Computed values

| Formula | Symmetry | Case | Method | Work function [eV] |
|---|---|---|---|---|
| trigonal V2Ru3Be(10-11) surface | P-3m1, No. 164 | - | r2SCAN | 4.6 |
| trigonal PtAgBi2(10-10) surface | P-3m1, No. 164 | - | r2SCAN | 4.2 |
| orthorhombic NaLi2In6(112) surface | Immm, No. 71 | - | r2SCAN | 3.6 |
| TiCr2AlC2 | P63/mmc | (10-14) surface | r2SCAN | 4.5 |
| tetragonal Fe2IrB2(111) surface | P4/mbm, No. 127 | - | r2SCAN | 5.0 |
| trigonal SbTe(0001) surface | P-3m1, No. 164 | - | rev-vdW-DF2 | 4.8 |
| tetragonal Zr3BiTe(001) surface | P4/nmm, No. 129 | - | r²SCAN+rVV10 | 4.3 |
| FeB-type YPt(102) surface | Pnma, No. 62 | - | r²SCAN+rVV10 | 3.4 |
| V6IrSi | Pm-3 | (201) surface | r2SCAN | 4.5 |
| orthorhombic Zr2Be3Si(102) surface | Fmmm, No. 69 | - | r2SCAN | 4.2 |
| WFe2 | P63/mmc | (11-20) surface | r2SCAN | 4.2 |
| tetragonal Cu8As(111) surface | I4/mmm, No. 139 | - | r2SCAN | 4.6 |
| hexagonal Ru2B3(10-10) surface | P63/mmc, No. 194 | - | LDA | 5.3 |
| rhombohedral NbV2C2(01-18) surface | R-3m, No. 166 | - | r2SCAN | 3.8 |
| orthorhombic Tb2NiRh2(130) surface | Cmce, No. 64 | spin-paired calculation | r2SCAN | 3.4 |
| Hf2Ir | Pnma | (201) surface | r2SCAN | 3.4 |
| cubic FeRu(201) surface | Pm-3m, No. 221 | - | r2SCAN | 4.3 |
| tetragonal Ta8Ir(301) surface | I4/mmm, No. 139 | - | r2SCAN | 4.7 |
| orthorhombic ZrFeIr(112) surface | Imma, No. 74 | - | r2SCAN | 4.1 |
| rhombohedral TiNb2C2(01-18) surface | R-3m, No. 166 | - | r2SCAN | 3.7 |
| hexagonal LaCuSn(11-24) surface | P63/mmc, No. 194 | - | r2SCAN | 3.6 |
| orthorhombic YPdSn(101) surface | Pnma, No. 62 | - | r2SCAN | 3.3 |
| orthorhombic cobalt monophosphide(001) surface | - | - | r2SCAN | 5.1 |
| cubic Sc3GaN(210) surface | Pm-3m, No. 221 | - | r2SCAN | 3.3 |
| MnP-type PdGe | Pnma | (111) surface | PBEsol | 4.7 |
| triclinic Ti4Nb3Mo2(023) surface | P-1, No. 2 | - | PBEsol | 4.6 |
| CsCl-type CaPd(111) surface | Pm-3m, No. 221 | - | r2SCAN | 3.1 |
| hexagonal LaRh3Ga2(11-21) surface | P6/mmm, No. 191 | - | r2SCAN | 4.1 |
| B2 ScZn(111) surface | - | - | r²SCAN+rVV10 | 3.5 |
| orthorhombic La2Cu2Ag(041) surface | Cmmm, No. 65 | - | LDA | 3.1 |
| Pd5AuTe | P4/mmm | (112) surface | r2SCAN | 5.0 |
| W2Mo3Si3 | Ibam | (321) surface | r2SCAN | 4.4 |